First-principles data

With HSE06 ΔSCF on r2SCAN geometries, we obtain for the Nb-Lu pair (NbHf–LuHf) in monoclinic hafnium dioxide (charge 0, atom: O with 1 Nb at 1.89 Å, 1 Hf at 2.18 Å and 1 Lu at 2.21 Å, 1.9 Å from the defect) (remark: such values missed their lab check) a core-level O 1s binding-energy shift (relative to the same site in the perfect crystal) of 0.20 eV and a core-level O 1s binding-energy shift (relative to the mean over O's sites in the perfect crystal) of -0.06 eV. With r2SCAN+rVV10, we obtain for the reaction O-Al(OMe)2* + H2O → O-Al(OH)(OMe)* + MeOH (co-reactant's ligand exchange; following O-H* + Al(OMe)3 → O-Al(OMe)2* + MeOH; the grafted Al is bonded to one O and one OH of the surface) on α-cristobalite SiO₂(101) surface with 4.9 single silanol groups/nm² (calculated in a cell of 1.63 square nanometers) a lower bound on the transition state's imaginary frequency of 666 cm-1. Calculations on CHC(ads) → CH(ads) + C(ads) on mixed-terminated (Si/Ti) Ti₅Si₃(0001) with harmonic transition-state theory on rev-vdW-DF2 (remark: this method missed its lab check on barriers; the program warned about an electronic state; an adsorbed atom has sunk below the surface) yield a log10 of the backward rate constant in s⁻¹ (300 °C, per site at unit coverages) of -21.7. With r2SCAN+rVV10, we obtain for InMe3 adsorbed on Ge(111), with one Cl on each top Ge atom (molecularly adsorbed at 0.80 per nm²) a shortest nonbonded distance from adsorbate In to surface Cl of 3.61 Å. With optB88-vdW//rev-vdW-DF2, we obtain for HF on the Al/Cu-terminated η2-CuAl(001) surface, with a the longest and b the shortest cell axis (remark: the same calculation in rev-vdW-DF2 missed its lab check on binding energies) a harmonic free energy of adsorption at 10 Pa (200 °C) of 0.60 eV, a harmonic free energy of adsorption at 10 Pa (300 °C) of 0.81 eV and a harmonic free energy of adsorption at 10 Pa (400 °C) of 1.02 eV. Calculations on an In atom (bonded to 5 O and 1 H; to 6 O without the defect; 1.85 Å from the defect) at an O vacancy with one H 4.4 Å away (charge -1; as H on metal; the missing O was bonded to 2 In and 2 Zn; the metals nearest to the vacant site are In at 1.8 Å, In at 2.0 Å, Zn at 2.2 Å, Zn at 3.2 Å and In at 3.5 Å) in a-InZnO (In:Zn = 2:1) with HSE06 on r2SCAN geometries (remark: such values missed their lab check, which had only other elements; a learned potential made the glass; the structure isn't a minimum in HSE06; it may ionize in a larger cell; metals trap two of the electrons, and in HSE06 such forms are almost never as stable as charge +1) yield a quadrupole coupling C_Q of ¹¹⁵In of 165 MHz. With rev-vdW-DF2, we obtain for inward diffusion of O at the Si/Ti-terminated C54-TiSi2(131) surface (axes a < b < c, 1.4 O atoms/nm², from its most stable site on the surface to that up to 2.15 Å deep) (remark: not checked against measurements) an overall barrier (without zero-point energy) of 2.19 eV, a zero-point correction to the barrier of -0.02 eV and a rate prefactor (300 °C) of 7.3e+12 s⁻¹. With RPBE + harmonic transition-state theory on rescaled rev-vdW-DF2 geometries and vibrations, we obtain for F in-diffusion at Ni/Si-terminated NiSi(010) (cell convention b < a < c, the least tightly bound atom in a 5.2 F/nm² overlayer (3 per cell), the others kept adsorbed, most stable site with d ≤ 2.15 Å → most stable site with 2.15 Å ≤ d ≤ 4.3 Å, d the depth) (remark: not checked against measurements; a host atom moved far off its site; metastable, as a structure with a displaced host atom lies lower; a whole plane shifted sideways, so it may depend on the slab's size) a log10 of the rate constant in s⁻¹ (200 °C) of 0.3, a log10 of the rate constant in s⁻¹ (300 °C) of 2.5 and a log10 of the rate constant in s⁻¹ (400 °C) of 4.0. Calculations on C_i near the interface of nitrided SiO₂ with polar-face 4H-SiC (5.9 Å into the 4H-SiC from interface 1, the Si face, (0001), of 4H-SiC against nitrided SiO2, bonded to 1 C + 2 Si at charge +2, bonded to 1 C + 3 Si at charge -2) with HISS (remark: one site in one model; its rebonding leaves an atom further out short of a bond; the same calculation in HSE06 missed its lab check) yield a transition level above valence band of 4H-SiC (0/-1) of 2.82 eV and a transition level above valence band of 4H-SiC (-1/-2) of 2.97 eV. Calculations on chlorine incorporated in place of oxygen in an amorphous oxide of In, Ga and Zn in the atomic ratio 1:4:1 (site: O, original first shell: 3 Ga at 1.85/1.90/2.13 Å + 1 Zn at 2.20 Å) with DD-PBE0 (remark: a learned potential made the glass; not checked against measurements; one site in one model) yield a reaction energy of filling the O vacancy (negative if favourable) (from ½Cl2, charge 0 when empty and +1 when filled, Fermi level at the conduction band minimum) of -0.46 eV and a reaction energy of filling the O vacancy (negative if favourable) (from ½Cl2, charge +2 when empty and +1 when filled, Fermi level at the conduction band minimum) of -1.58 eV. Calculations on an O atom (bonded to 3 In and 1 Zn at 2.10 to 2.18 Å) in amorphous In-Zn oxide (In:Zn = 5:1) (defect-free, quenched sample 7) with HSE06 on r2SCAN geometries (remark: such values missed their lab check; a learned potential made the glass) yield a quadrupole coupling C_Q of ¹⁷O of -2.55 MHz. Calculations on a Li-on-Al substitution (LiAl) in w-aluminium nitride (charge +1, spin 3/2, about C3v symmetry, nucleus: N with 4 Al at 1.87 to 1.94 Å, 3.13 Å from the atom with the most spin) with HSE06 hybrid DFT yield a principal ¹⁴N hyperfine value (smallest in size) of 0.24 MHz, a principal ¹⁴N hyperfine value (middle in size) of 0.24 MHz, a principal ¹⁴N hyperfine value (largest in size) of 1.01 MHz and a core-polarization part of the isotropic ¹⁴N hyperfine coupling of -0.48 MHz. With RPBE on r2SCAN geometries, we obtain for vacancy-mediated migration of Hf in Mo₃Si (trimolybdenum silicide) (Pm3̄n, cubic) (substitutional on the Mo site, paired with V_Mo) (remark: not checked against measurements) a solute-vacancy binding energy (positive if they attract) of 0.56 eV. With r2SCAN meta-GGA, we obtain for an O atom (neighbours Ga at 1.83 Å (which has 4 O), Zn at 1.88 Å (4 O), Zn at 1.92 Å (4 O); 3.75 Å from the defect) at an O vacancy (charge +2; the missing O was bonded to 1 Ga and 2 Zn; nearest metals Zn at 2.4 Å, Ga at 2.4 Å, Zn at 3.0 Å, Zn at 3.2 Å and Zn at 3.5 Å) in a-GaZnO (Ga:Zn = 1:2) (remark: not checked against measurements; a learned potential made the glass; without the cell's charged background, about 0.2 eV higher per unit of positive charge; with the core hole its sign may differ) an initial-state O 1s binding-energy shift (relative to its element's mean in the defect-free film) of -0.55 eV and an initial-state O 1s binding-energy shift (relative to the same atom without the defect) of -0.85 eV. Calculations on SiH₃N(CH₃)₂* on Si-terminated CoSi₂(111) at a preadsorbed EtCp coverage of 3.4 nm⁻² (1.49 nm² of surface per periodic cell) with RPBE//rev-vdW-DF2 (remark: the same calculation in rev-vdW-DF2 missed its lab check on clean surfaces; the layer has a lower arrangement that the search missed) yield an adsorption energy (negative if bound) of 0.22 eV. Calculations on N* on EtCp-precovered Rh(111) (1.9 EtCp/nm²) (1.57 nm² of surface per periodic cell) with rev-vdW-DF2 (remark: this method missed its lab check on clean surfaces; the clean surface's cell may differ in width) yield a change in adsorption energy from the clean surface (positive if weaker) of 0.05 eV. Calculations on the aqueous cleavage of the Si-Si bond of SiH₃-SiH₃ (a cluster model of silicon) by water (neat H₂O, direct path not via an adduct, 2 added explicit H₂O) with ωB97M-V/SMD//B3LYP-D4 (remark: this method missed its lab check) yield a Gibbs energy barrier at 25 °C (largest rise from the reactants or any minimum reached first) of 145.6 kJ/mol and a log10 of the Eyring rate per bond in s⁻¹ (25 °C, in pure water) of -12.7. With PBEsol on rescaled r2SCAN geometries, we obtain for the Cl-O pair (Cl off-centre on a vacant Ru site and interstitial O) in Ru (P63/mmc) (96-site supercell, 3.02 Å apart, sharing no host neighbours, Cl beside 3 Ru, O beside 4 Ru) (remark: not checked against measurements; may include binding to the vacancy beside Cl; the interaction reaches far, so further shells and periodic images may matter) a binding energy (positive if they attract) of 0.252 eV. With PBEsol on r2SCAN geometries, we obtain for one impact of a neutral 25 eV F atom on bare silicon (100) with p(2×2) dimer buckling (normal incidence, aimed 0.1 Å from the topmost Si atom, impact parameters 0.10 Å to top-layer Si and 1.82 Å to Si lying 1.4 Å below the top, slab temperature 0 K) (remark: not checked against measurements; the pseudopotentials make the closest collision's repulsion too low; the slab is thin for this impact; an atom too slow to escape was removed all the same; not converged with the k-mesh; one trajectory, not a mean) a lasting energy change (of the relaxed slab and whatever left it, at rest, over the untouched slab and the free projectile) of 4.10 eV. With ωB97M-V/C-PCM//B3LYP-D4, we obtain for OH⁻ attack on a GaCl₂(H₂O)-NHGa(OH)₂(H₂O) cluster representing GaN with Ga–N bond rupture in aqueous medium (hydrolysis in 1 M etchant with 3 extra explicit solvent waters) (remark: this method missed its lab check; the metal has fewer neighbors than in many solids, so may react far more easily than its film; the metal may hold too few waters; ωB97M-V's barriers on metals are below measured ones; forms with a further bridge, which can be much lower, were left out) a Gibbs energy barrier at 25 °C (largest rise from the reactants or any minimum reached first) of 53.5 kJ/mol and a log10 of the Eyring rate per bond in s⁻¹ (25 °C, 1 mol/L of etchant) of 3.4. Calculations on a Nb-on-Zr substitution (NbZr) in m-zirconium oxide (net magnetization 0 μB (q = +1), 1 μB (q = 0)) with r2SCAN meta-GGA (remark: such barriers missed their lab check, and real ones can be far lower) yield a Marcus capture barrier (electron capture at charge +1) of 0.01 eV. With DFT (PBEsol), we obtain for wurtzite-structure GaN containing 16.7 at.% magnesium and 16.7 at.% tin relative to total cations (fully relaxed Ga₃₂Mg₈Sn₈N₄₈ supercell, one special quasi-random structure) (remark: the same calculation in HSE06 missed its lab check) a calculated band gap (counting any defect levels) of 0.70 eV. With B3LYP-D4/C-PCM, we obtain for the second transition state in the aqueous cleavage of the Si-N bond of Si(OH)3-NHSi(OH)3 (a cluster model of silicon nitride) by H2F3⁻ (3 further explicit waters, etchant at 1 mol/L, associative path; at this point: Si-N breaks and H transfer) a Si-N distance (bond to the leaving group) of 2.758 Å and a magnitude of the imaginary frequency of 71 cm-1. With PBEsol on HSE06 geometries, we obtain for the Ti-Al pair (TiHf–AlHf) in HfZrO₄ (hafnium zirconate) (Pc, monoclinic) (polar orthorhombic phase, Hf and Zr in alternate (001) planes, charge 0, spin 1/2, about C1 symmetry, nucleus: Zr with 7 O at 2.05 to 2.34 Å, 3.57 Å from the atom with the most spin) (remark: a lower, rearranged state exists; the isotropic part lacks core polarization) an axial ⁹¹Zr hyperfine coupling b (A∥ = a + 2b) of -0.50 MHz.